r2SCAN meta-GGA gives the (001) Zn₂RaO₃ surface (Immm) a γ_surf of 0.90 J m⁻².
r2SCAN meta-GGA gives the (112) NiZr₂Ge₂ surface (C2/m) (spin polarisation off) a γ_surf of 1.85 J m⁻².
r2SCAN meta-GGA predicts that the (111) CoCuSr₂N₂ surface (P4₂/mnm) has a γ_surf of 1.10 J m⁻².
r2SCAN meta-GGA gives the (134̄1) Mo₃V₃Si₂ surface (R32) a γ_surf of 3.13 J m⁻².
r2SCAN meta-GGA predicts that the (130) Zr₃GeSi surface (Cmmm) has a γ_surf of 2.17 J m⁻².
r2SCAN meta-GGA predicts that the (010) MnTh₃ surface (Cmcm) has a γ_surf of 0.96 J m⁻².
r2SCAN meta-GGA predicts that the (312̄) Pd₈Fe₃ surface (C2/m) has a γ_surf of 1.59 J m⁻².
r2SCAN meta-GGA gives the (103) Cu₂SrO₂ surface (I4₁/amd) a γ_surf of 0.91 J m⁻².
r2SCAN meta-GGA gives the (116) Sn₂BeMgP₄ surface (I4̄) (remark: may be polar) a γ_surf of 0.93 J m⁻².
r2SCAN meta-GGA gives the (101) surface of C16 Zr2Ni (I4/mcm) (no spin) a γ_surf of 1.86 J m⁻².
r2SCAN meta-GGA predicts that the (100) Al₂GaP₃ surface (Imm2) has a γ_surf of 1.00 J m⁻².
r2SCAN+rVV10 predicts that the (310) surface of HCl (Cmc21) has a γ_surf of 0.10 J m⁻².
r2SCAN meta-GGA predicts that the (110) BeZnGe₂N₄ surface (I4̄) has a γ_surf of 2.07 J m⁻².
r2SCAN meta-GGA predicts that the (303̄1) Ga₂InNi₃ surface (P6/mmm) (spin polarisation off) has a γ_surf of 1.59 J m⁻².
r2SCAN meta-GGA gives the (10-10) surface of CaZnOSe (P63mc) a γ_surf of 0.53 J m⁻².
r2SCAN meta-GGA predicts that the (110) Pd₂₀Mn₃P₆ surface (Fm3̄m) has a γ_surf of 1.37 J m⁻².